Simulation summary

Within r2SCAN + SOC, CaTa2O6 in Fm-3m is found to have a valence-band split-off energy of 0.017 eV, an energy separation of the spin-split valence bands of 0.00 meV, a spin-splitting coefficient α_VB of 0.00 eV Å, a conduction-band split-off energy of 0.41 eV and a CB spin splitting of 0.00 meV.
CsK2Bi in Fm-3m was studied in r2SCAN + SOC, where its valence-band split-off energy equals 1.51 eV, its energy separation of the spin-split valence bands equals 0.00 meV, its spin-splitting coefficient α_VB equals 0.00 eV Å, its CB spin splitting equals 0.00 meV and its conduction band spin splitting parameter α_c equals 0.00 eV Å.
RbZn4As3 in P4/mmm, #123 was studied in r2SCAN + SOC, where its valence-band split-off energy equals 0.27 eV, its energy separation of the spin-split valence bands equals 0.00 meV, its spin-splitting coefficient α_VB equals 0.00 eV Å, its CB spin splitting equals 0.00 meV and its conduction band spin splitting parameter α_c equals 0.00 eV Å.
Within r2SCAN + SOC, Sr3LaAs3 in P213 is found to have a valence-band split-off energy of 0.24 eV, an energy separation of the spin-split valence bands of 0.00 meV and a CB spin splitting of 0.00 meV.
RbAg3Zn4F12 in Im-3, #204 was studied in r2SCAN + SOC, where its valence-band split-off energy equals 0.017 eV, its energy separation of the spin-split valence bands equals 0.00 meV, its spin-splitting coefficient α_VB equals 0.00 eV Å, its CB spin splitting equals 0.00 meV and its conduction band spin splitting parameter α_c equals 0.00 eV Å.
Within r2SCAN + SOC, BaSr3O4 in Pm-3m, #221 is found to have a valence-band split-off energy of 0.32 eV, an energy separation of the spin-split valence bands of 0.00 meV, a spin-splitting coefficient α_VB of 0.00 eV Å, a conduction-band split-off energy of 0.013 eV and a CB spin splitting of 0.00 meV.
Within r2SCAN + SOC, ZnBeTe2 in R3m is found to have a valence-band split-off energy of 0.86 eV, an energy separation of the spin-split valence bands of 0.00 meV, a CB spin splitting of 0.00 meV and a conduction band spin splitting parameter α_c of 0.13 eV Å.
Cu2HgSiS4 in I-42m, #121 was studied in r2SCAN + SOC, where its valence-band split-off energy equals 0.068 eV, its energy separation of the spin-split valence bands equals 0.00 meV and its CB spin splitting equals 0.00 meV.